Simulation summary

Crystal  Case  Theory  Remark  Result
interstitial H near the interface of orthorhombic Hf0.5Zr0.5O2(100) on amorphous Al2O3  6.5 Å into the orthorhombic Hf0.5Zr0.5O2 from interface 1, bonded to 1 O at charge +1, bonded to 1 Hf + 1 Zr at charge -1  HSE06  one site in one model; a metastable level; the H stays a proton, with its electrons on the stack's own atoms; its depth differs with its charge; this method missed its lab check  E$_t$ − E$_V$ (+1/0, o-Hf$_{0.5}$Zr$_{0.5}$O$_2$) 5.36 eV; adiabatic (+1/0) trap level below the orthorhombic Hf$_{0.5}$Zr$_{0.5}$O$_2$ conduction band 0.21 eV; E(+1/0) − E$_V$, with E$_V$ of amorphous Al$_2$O$_3$ 5.16 eV; E$_C$ − E$_t$ (+1/0, a-Al$_2$O$_3$) 0.28 eV; E$_t$ − E$_V$ (0/-1, o-Hf$_{0.5}$Zr$_{0.5}$O$_2$) 2.70 eV; adiabatic (0/-1) trap level below the orthorhombic Hf$_{0.5}$Zr$_{0.5}$O$_2$ conduction band 2.87 eV
H atom in an interstitial position near the boundary between orthorhombic Hf$_{0.5}$Zr$_{0.5}$O$_2$(100) and amorphous SiO$_2$  site in a-SiO$_2$ at 1.8 Å from interface no. 1, bound to 1 O in the +1 state and to 1 Si in the -1 state  HISS  one site in one model; its depth differs with its charge; the same calculation in HSE06 missed its lab check  E$_t$ − E$_V$ (+1/-1, o-Hf$_{0.5}$Zr$_{0.5}$O$_2$) 4.80 eV